Task: estimate the r²SCAN+U+rVV10 result for CsVBr3 (P63/mmc).
Answer: pressure derivative of the band gap -27.9 meV/GPa, calculated dE_g/d ln V 0.55 eV, calculated logarithmic volume derivative of the minimum direct bandgap 0.55 eV, logarithmic derivative of the magnetic moment with respect to volume 0.08 and inverse volume compressibility 19.6 GPa

Q: What does r²SCAN+U give for CoCuLiF6 (P42nm)?
A: The in-plane electron effective mass m*_ab is 6.2 m0.

Task: estimate the r2SCAN result for ZnCuF6 (P-31c).
Answer: calculated E_g 0.0 eV

Task: estimate the r2SCAN result for Sr3Mg7Pt4 (C2/m).
Answer: C11 86.8 GPa, C12 46.6 GPa, C13 32.9 GPa, C22 89.5 GPa, C23 48.3 GPa and C33 85.2 GPa

Q: What does r2SCAN give for AlMg2Ge (P21/m)?
A: The principal component of the electric field gradient at the aluminum site is -1.30 ×10²¹ V/m², the EFG asymmetry parameter η at the Al site is 0.54, the Al quadrupolar coupling magnitude is 4.62 MHz, the position of the highest-frequency peak in the aluminum NQR spectrum is 1.32 MHz, the principal component of the electric field gradient at the germanium site is -2.69 ×10²¹ V/m² and the EFG asymmetry parameter η at the Ge site is 0.34.

Task: estimate the r²SCAN+U result for ScNi2SbO6 (R3).
Answer: shear elastic modulus 92.0 GPa, Young modulus 238 GPa, Poisson's ratio (μ) 0.29, density 5.81 g/cm³, inverse volume compressibility 191 GPa and universal elastic anisotropy index 0.06

Q: What does r2SCAN give for In2Ni4GdLa (Pmm2)?
A: The Gd quadrupolar coupling magnitude is 170 MHz and the position of the highest-frequency peak in the gadolinium NQR spectrum is 85.5 MHz.

Task: estimate the r2SCAN result for SnAu2Sb (Pmmm).
Answer: ω_p 9.31 eV, RMS Fermi velocity 13.3 ×10⁵ m/s, bulk resistivity × electron mean free path 7.85 ×10⁻¹⁶ Ω m², lowest free-carrier plasma energy 9.01 eV, maximum plasma frequency 9.53 eV and ρ_0λ along the best axis 7.48 ×10⁻¹⁶ Ω m²